We ran PET-OMAD-S (machine-learned potential) on V5Zn (Cmmm) (remark: without LO-TO splitting) and found that its ω_max(Γ) is 292 cm^-1.